Calculated properties

Compound & Space group & Functional & Bulk modulus B [GPa] \\
\hline
La$_{3}$SnC (lanthanum tin carbide) & Pm$\bar{3}$m, cubic & r2SCAN meta-GGA & 66 \\
EuBO$_{3}$ & P2$_{1}$/m, monoclinic & r2SCAN meta-GGA & 110 \\
Cs$_{2}$NiAl$_{4}$Si$_{2}$ (cesium nickel aluminum silicide) & I4/mmm, tetragonal & DFT (PBEsol) & 17 \\
Al$_{4}$Ga$_{3}$MgLi$_{7}$O$_{15}$ & C2/m, monoclinic & r2SCAN meta-GGA & 151 \\
HfV$_{26}$C$_{27}$ (hafnium vanadium carbide) & Fm$\bar{3}$m, cubic & DFT (PBEsol) & 324 \\
ScHf3N4Te2 & P-3m1 & DFT (PBEsol) & 130 \\
SrBiO3 & P21/c & DFT (PBEsol) & 118 \\
Li3YI6 & C2 & r2SCAN meta-GGA & 13 \\
V$_{2}$O$_{7}$Se & P2$_{1}$2$_{1}$2$_{1}$, orthorhombic & r2SCAN meta-GGA & 26 \\
KLiTa$_{4}$Te$_{3}$ (potassium lithium tantalum telluride) & Cmcm, orthorhombic & r2SCAN meta-GGA & 38 \\
LiSc$_{4}$Zn$_{5}$ intermetallic & C2/m, monoclinic & r2SCAN meta-GGA & 72 \\
Sc$_{6}$Nb$_{12}$C$_{17}$ (scandium niobium carbide) & P$\bar{3}$1m, trigonal & r2SCAN meta-GGA & 238 \\